{"compound": "NiRu2", "space_group": "P-3m1", "method": "HSEsol", "density of states within about 0.2 eV of the Fermi level [states/eV per atom]": 0.964, "mean Fermi velocity [10⁵ m/s]": 5.184}
{"compound": "MgTa3", "space_group": "P4/mmm", "method": "WC", "density of states within about 0.2 eV of the Fermi level [states/eV per atom]": 0.776, "mean Fermi velocity [10⁵ m/s]": 3.904}
{"compound": "C4NbSiV2", "space_group": "P3m1", "method": "DFT-PBEsol", "density of states within about 0.2 eV of the Fermi level [states/eV per atom]": 0.609, "shear modulus (Hill average) [GPa]": 77.76, "Young's modulus (Hill average) [GPa]": 207.9, "elastic constant C11 [GPa]": 336.1, "elastic constant C12 [GPa]": 148.4, "elastic constant C13 [GPa]": 149.1}
{"compound": "V2Fe3Al", "space_group": "P4/mmm", "method": "v2-sregTM", "density of states within about 0.2 eV of the Fermi level [states/eV per atom]": 0.685, "spin polarisation near the Fermi level [%]": 64.81, "largest spin moment on one atom [μB]": 1.210}
{"compound": "HgSn", "space_group": "Pm-3m", "method": "DFT (r2SCAN)", "density of states within about 0.2 eV of the Fermi level [states/eV per atom]": 0.437, "mean Fermi velocity [10⁵ m/s]": 13.08}
{"compound": "Al3CaZn", "space_group": "I4mm", "system": "lattice parameters set to CaMg3Zn values", "method": "hybrid DFT (HSE06)", "density of states within about 0.2 eV of the Fermi level [states/eV per atom]": 0.265}
{"compound": "Hf2Mo2V", "space_group": "R-3m", "system": "uniaxially strained by +3.6% along [11-20], zero transverse strain", "method": "DFT-PBEsol", "density of states within about 0.2 eV of the Fermi level [states/eV per atom]": 1.127, "energy relative to the unstrained cell [meV/atom]": 13.90, "uniaxial stress, positive in tension [GPa]": 7.081}
{"compound": "C3Ta2Ti4", "space_group": "P3m1", "method": "vdW-DF3-opt1", "density of states within about 0.2 eV of the Fermi level [states/eV per atom]": 0.977}